First-principles data

Q: What does DFT-r2SCAN give for SrAl2S4 in I422?
A: The electron DOS effective mass is 1.6 m_0, the conduction band effective density of states Nc at 300 K is 4.9e+19 cm^-3, the energy offset of the second conduction band from the first is 0.24 eV, the valence-band hole effective mass is 1.4 m_0, the hole density-of-states effective mass is 1.7 m_0 and the 300 K effective density of valence-band states NV is 5.5e+19 cm^-3.

Q: What does DFT-r2SCAN give for Ag2SnF7 in C2/c, No. 15?
A: The electron DOS effective mass is 6.1 m_0, the conduction band effective density of states Nc at 300 K is 3.8e+20 cm^-3, the energy offset of the next same-spin conduction band is 0.00 eV, the separation between Ec↑ and Ec↓ is 2.11 eV, the valence-band hole effective mass is 4.0 m_0 and the hole density-of-states effective mass is 6.6 m_0.

Q: What does r²SCAN+rVV10 give for RbKTeSe4 in Cm?
A: The electron DOS effective mass is 1.5 m_0, the conduction band effective density of states Nc at 300 K is 4.8e+19 cm^-3, the energy offset of the second conduction band from the first is 0.64 eV, the valence-band hole effective mass is 0.62 m_0, the hole density-of-states effective mass is 0.84 m_0 and the 300 K effective density of valence-band states NV is 1.9e+19 cm^-3.

Q: What does r²SCAN+U+rVV10 give for Co(H2SeO3)2Cl2·2H2O in P21/c, No. 14?
A: The electron DOS effective mass is 8.2 m_0, the conduction band effective density of states Nc at 300 K is 5.9e+20 cm^-3, the energy offset of the next same-spin conduction band is 0.00 eV, the valence-band hole effective mass is 22 m_0, the hole density-of-states effective mass is 17 m_0 and the 300 K effective density of valence-band states NV is 1.7e+21 cm^-3.

Q: What does r²SCAN+U give for InUBr6 in R-3, No. 148?
A: The electron DOS effective mass is 14 m_0, the conduction band effective density of states Nc at 300 K is 1.3e+21 cm^-3, the energy offset of the next same-spin conduction band is 0.01 eV, the valence-band hole effective mass is 2.9 m_0, the hole density-of-states effective mass is 3.6 m_0 and the 300 K effective density of valence-band states NV is 1.7e+20 cm^-3.

Task: estimate the r²SCAN+rVV10 result for Sc2TeSe2 in Immm, No. 71.
Answer: electron DOS effective mass 1.0 m_0, conduction band effective density of states Nc at 300 K 2.6e+19 cm^-3, energy offset of the second conduction band from the first 0.19 eV, valence-band hole effective mass 0.28 m_0, hole density-of-states effective mass 0.31 m_0 and 300 K effective density of valence-band states NV 4.4e+18 cm^-3

Task: estimate the DFT-r2SCAN result for KEuPdO3 in C2/m.
Answer: electron DOS effective mass 7.3 m_0, conduction band effective density of states Nc at 300 K 5e+20 cm^-3, energy offset of the next same-spin conduction band 0.11 eV, separation between Ec↑ and Ec↓ 0.74 eV, valence-band hole effective mass 3.3 m_0 and hole density-of-states effective mass 5.4 m_0

Task: estimate the r²SCAN+rVV10 result for Rb2Nd2NpS6 in C2/m, No. 12.
Answer: electron DOS effective mass 6.2 m_0, conduction band effective density of states Nc at 300 K 3.8e+20 cm^-3, energy offset of the next same-spin conduction band 0.01 eV, valence-band hole effective mass 9.7 m_0, hole density-of-states effective mass 11 m_0 and 300 K effective density of valence-band states NV 9e+20 cm^-3

Task: estimate the r²SCAN+rVV10 result for C13H13AgN4O3S in P-1, No. 2.
Answer: electron DOS effective mass 6.9 m_0, conduction band effective density of states Nc at 300 K 4.5e+20 cm^-3, energy offset of the second conduction band from the first 0.00 eV, valence-band hole effective mass 23 m_0, hole density-of-states effective mass 11 m_0 and 300 K effective density of valence-band states NV 9e+20 cm^-3

Task: estimate the DFT-r2SCAN result for Na2NHSO3 in Pccn, No. 56.
Answer: electron DOS effective mass 0.76 m_0, conduction band effective density of states Nc at 300 K 1.7e+19 cm^-3, energy offset of the second conduction band from the first 0.10 eV, valence-band hole effective mass 13 m_0, hole density-of-states effective mass 8.7 m_0 and 300 K effective density of valence-band states NV 6.5e+20 cm^-3

Q: What does r²SCAN+U give for CdNi2AsO6 in P1?
A: The electron DOS effective mass is 15 m_0, the conduction band effective density of states Nc at 300 K is 1.5e+21 cm^-3, the energy offset of the next same-spin conduction band is 1.76 eV, the valence-band hole effective mass is 5.2 m_0, the hole density-of-states effective mass is 8.1 m_0 and the 300 K effective density of valence-band states NV is 5.8e+20 cm^-3.

Q: What does r²SCAN+rVV10 give for C26H48Cl2P2Pd in P1, No. 1?
A: The electron DOS effective mass is 6.3 m_0, the conduction band effective density of states Nc at 300 K is 3.9e+20 cm^-3, the energy offset of the second conduction band from the first is 1.30 eV, the valence-band hole effective mass is 16 m_0, the hole density-of-states effective mass is 10 m_0 and the 300 K effective density of valence-band states NV is 7.9e+20 cm^-3.

Task: estimate the r²SCAN+rVV10 result for matlockite-type EuIF.
Answer: electron DOS effective mass 0.67 m_0, conduction band effective density of states Nc at 300 K 1.4e+19 cm^-3, energy offset of the next same-spin conduction band 0.00 eV, separation between Ec↑ and Ec↓ 0.35 eV, hole density-of-states effective mass 48 m_0 and 300 K effective density of valence-band states NV 8.4e+21 cm^-3

Q: What does DFT-r2SCAN give for Rb3GdSb2O6 in P-3m1, No. 164?
A: The electron DOS effective mass is 1.1 m_0, the conduction band effective density of states Nc at 300 K is 3e+19 cm^-3, the energy offset of the next same-spin conduction band is 0.85 eV, the separation between Ec↑ and Ec↓ is 0.03 eV, the valence-band hole effective mass is 1.1 m_0 and the hole density-of-states effective mass is 0.66 m_0.

Task: estimate the r²SCAN+U+rVV10 result for RbCu2MnCl8 in P-1, No. 2.
Answer: electron DOS effective mass 5.7 m_0, conduction band effective density of states Nc at 300 K 3.4e+20 cm^-3, energy offset of the next same-spin conduction band 0.10 eV, valence-band hole effective mass 4.0 m_0, hole density-of-states effective mass 6.5 m_0 and 300 K effective density of valence-band states NV 4.2e+20 cm^-3

Task: estimate the DFT-r2SCAN result for FeV2Se4 in Cm, No. 8.
Answer: electron DOS effective mass 1.9 m_0, conduction band effective density of states Nc at 300 K 6.3e+19 cm^-3, energy offset of the next same-spin conduction band 0.20 eV, separation between Ec↑ and Ec↓ 0.70 eV, valence-band hole effective mass 1.7 m_0 and hole density-of-states effective mass 2.0 m_0

Q: What does DFT-r2SCAN give for NaLiPtF6 in P-31c, No. 163?
A: The electron DOS effective mass is 22 m_0, the conduction band effective density of states Nc at 300 K is 2.6e+21 cm^-3, the energy offset of the second conduction band from the first is 0.00 eV, the valence-band hole effective mass is 10 m_0, the hole density-of-states effective mass is 23 m_0 and the 300 K effective density of valence-band states NV is 2.8e+21 cm^-3.

Q: What does r²SCAN+U give for Mn3Cr(PO4)6 in R3, No. 146?
A: The electron DOS effective mass is 6.6 m_0, the conduction band effective density of states Nc at 300 K is 4.3e+20 cm^-3, the energy offset of the next same-spin conduction band is 0.00 eV, the separation between Ec↑ and Ec↓ is 1.10 eV, the valence-band hole effective mass is 9.8 m_0 and the hole density-of-states effective mass is 11 m_0.

Q: What does r²SCAN+U give for TlMoF6 in C2/m?
A: The electron DOS effective mass is 14 m_0, the conduction band effective density of states Nc at 300 K is 1.3e+21 cm^-3, the energy offset of the next same-spin conduction band is 0.01 eV, the separation between Ec↑ and Ec↓ is 0.54 eV, the valence-band hole effective mass is 4.0 m_0 and the hole density-of-states effective mass is 5.1 m_0.

Task: estimate the r²SCAN+rVV10 result for C14H21N3OS in P-1, No. 2.
Answer: electron DOS effective mass 4.7 m_0, conduction band effective density of states Nc at 300 K 2.5e+20 cm^-3, energy offset of the second conduction band from the first 0.08 eV, valence-band hole effective mass 9.2 m_0, hole density-of-states effective mass 6.0 m_0 and 300 K effective density of valence-band states NV 3.7e+20 cm^-3

Task: estimate the DFT-r2SCAN result for SrSi(PO4)2 in C2/m.
Answer: electron DOS effective mass 0.51 m_0, conduction band effective density of states Nc at 300 K 9.1e+18 cm^-3, energy offset of the second conduction band from the first 1.53 eV, valence-band hole effective mass 2.0 m_0, hole density-of-states effective mass 5.0 m_0 and 300 K effective density of valence-band states NV 2.8e+20 cm^-3

Task: estimate the r²SCAN+rVV10 result for CsYCdTe3 in Cmcm, No. 63.
Answer: electron DOS effective mass 0.89 m_0, conduction band effective density of states Nc at 300 K 2.1e+19 cm^-3, energy offset of the second conduction band from the first 0.14 eV, valence-band hole effective mass 0.50 m_0, hole density-of-states effective mass 0.74 m_0 and 300 K effective density of valence-band states NV 1.6e+19 cm^-3

Q: What does DFT-r2SCAN give for K2AgAsO4 in I-4, No. 82?
A: The electron DOS effective mass is 0.45 m_0, the conduction band effective density of states Nc at 300 K is 7.6e+18 cm^-3, the energy offset of the second conduction band from the first is 3.86 eV, the valence-band hole effective mass is 8.0 m_0, the hole density-of-states effective mass is 8.1 m_0 and the 300 K effective density of valence-band states NV is 5.8e+20 cm^-3.

Task: estimate the r²SCAN+rVV10 result for C14H10ClN3Pd in C2/c, No. 15.
Answer: electron DOS effective mass 10 m_0, conduction band effective density of states Nc at 300 K 8.5e+20 cm^-3, energy offset of the second conduction band from the first 0.00 eV, valence-band hole effective mass 7.2 m_0, hole density-of-states effective mass 8.3 m_0 and 300 K effective density of valence-band states NV 6e+20 cm^-3